Simulation summary

amorphous SiO2 with 2.1 OSiMe3 and 2.1 OH per nm², etch step (*O)3Si(OSi(CH3)3) + H2O(g) → (*O)2Si(OH)(OSi(CH3)3) + *OH (H2O breaking the Si-O back bond), at the Si that starts bonded to O at 1.59, O at 1.61, O at 1.65 and O at 1.65 Å, whose 1.65 Å bond breaks, 1.45 nm² cell; r2SCAN+rVV10 (remark: one patch of a glass that a learned potential made; one site of one small amorphous model); calculated electronic band gap of the thin slab prior to the step, with surface states included 5.60 eV; calculated band gap of the thin slab at the transition state, including surface states 5.49 eV; calculated band gap of the thin slab with adsorbed products, including surface states 5.55 eV
4H-SiC(0001):H, one H atom per outermost Si, reaction Si-H* + WF6 → Si-WF5* + HF (ligand exchange on a hydrogen-ended surface), simulation box cross-sectional area: 0.98 nm2; HSE06-D3(BJ)//r2SCAN+rVV10 (remark: on the hexagonally stacked one of this polytype's two terraces); calculated thin-slab band gap with surface states for the starting surface 3.44 eV; E$_{HOMO}$ (slab, vs. vacuum, before reaction) -6.51 eV; vacuum-aligned lowest empty level of the slab before the surface reaction -3.07 eV; calculated thin-slab band gap including surface states at the transition state 2.39 eV; calculated thin-slab E$_{g}$ including surface states after reaction and desorption of any gaseous byproduct 2.23 eV; vacuum-referenced highest occupied level of the reacted slab once any volatile product has desorbed -6.85 eV
Si(111):Br (1 Br per top Si), etch step (*Si)3SiBr + HF(g) → (*Si)2SiBrF + *SiH (HF breaking the Si-Si back bond), simulation box with 1.15 nm² in-plane area; HSE06-D3(BJ)//r2SCAN+rVV10 (remark: its k-points omit Γ, so the gap may be too wide; other bonds change too; the product probably lies well above its usual form); calculated band gap of the thin slab with adsorbed products, including surface states 1.88 eV
(0001) surface of β-Si$_{3}$N$_{4}$ terminated by NH$_{2}$ (6.0 nm⁻²) and NH (6.0 nm⁻²), etch step (*N)2(*NH)Si(OH) + H2O(g) + NH3(g) → (*N)2Si(OH)2···*NH2 + NH3(g) (H2O adding across the Si-N back bond (to *NH), with NH3 as the proton's relay), simulation box with 1.50 nm² in-plane area; HSE06-D3(BJ)//r2SCAN+rVV10; calculated electronic band gap of the thin slab prior to the step, with surface states included 4.39 eV; HOMO level of the slab before the etch step (E$_{vac}$ = 0) -5.08 eV; LUMO level of the slab before the etch step (E$_{vac}$ = 0) -0.69 eV; calculated band gap E$_{g}$ of the thin slab after reaction (surface states included, any gas-phase product removed) 4.30 eV; vacuum-referenced energy of the slab's highest occupied state after reaction and desorption of any volatile product -4.99 eV; vacuum-aligned lowest unoccupied level of the product slab, free of gaseous products -0.69 eV
clean (110) face of SnO$_{2}$ in the tetragonal rutile structure, etch step SF4(g) → F (on 1 Sn) + SF3 (on 1 O) (SF4 breaking its S-F bond), simulation box with 1.29 nm² in-plane area; HSE06-D3(BJ)//r2SCAN+rVV10 (remark: sensitive to the slab's thickness); calculated electronic band gap of the thin slab prior to the step, with surface states included 2.37 eV; HOMO level of the slab before the etch step (E$_{vac}$ = 0) -8.66 eV; LUMO level of the slab before the etch step (E$_{vac}$ = 0) -6.29 eV; calculated band gap of the thin slab with adsorbed products, including surface states 2.41 eV
hydroxylated monoclinic HfO$_{2}$ ($\bar{1}$11) with terminal and bridging OH densities of 2.3 and 2.3 nm⁻² respectively, reaction O-H* + BBr3 → O-BBr2* + HBr (first ligand exchange), simulation box cross-sectional area: 1.31 nm2; HSE06-D3(BJ)//r2SCAN+rVV10; calculated thin-slab band gap with surface states for the starting surface 5.93 eV; E$_{HOMO}$ (slab, vs. vacuum, before reaction) -7.75 eV; vacuum-aligned lowest empty level of the slab before the surface reaction -1.82 eV; calculated thin-slab E$_{g}$ including surface states after reaction and desorption of any gaseous byproduct 5.91 eV; vacuum-referenced highest occupied level of the reacted slab once any volatile product has desorbed -7.78 eV; lowest unoccupied energy level of the product slab with respect to vacuum, without any gaseous by-product -1.87 eV
(2×1) Si$_{0.5}$Ge$_{0.5}$(100) with one hydrogen atom chemisorbed on each atom of the surface dimers, etch step H(g) → H (on the site's neighbour Si), with none of the surface's bonds parted (the first reaction of H• near the Si-Si back bond of (*Si)2SiH2; once the site has reacted with 1 H2), near the site: one Si that starts bonded to Si at 2.35, Si at 2.36, Si at 2.39 and Ge at 2.41 Å, 1.22 nm² cell; HSE06-D3(BJ)//r2SCAN+rVV10 (remark: its k-points omit Γ, so the gap may be too wide; one random arrangement of the alloy); calculated electronic band gap of the thin slab prior to the step, with surface states included 2.15 eV; HOMO level of the slab before the etch step (E$_{vac}$ = 0) -5.28 eV; LUMO level of the slab before the etch step (E$_{vac}$ = 0) -3.13 eV; calculated band gap of the thin slab with adsorbed products, including surface states 0.81 eV
Ge(100)-(2×1), with one H on each dimer atom, etch step (*Ge)GeI3 → *GeI + GeI2(g) (GeI2 leaving; once the site has reacted with 2 HI), 1.28 nm² cell; HSE06-D3(BJ)//r2SCAN+rVV10 (remark: its k-points omit Γ, so the gap may be too wide); calculated electronic band gap of the thin slab prior to the step, with surface states included 1.50 eV; HOMO level of the slab before the etch step (E$_{vac}$ = 0) -5.63 eV; LUMO level of the slab before the etch step (E$_{vac}$ = 0) -4.14 eV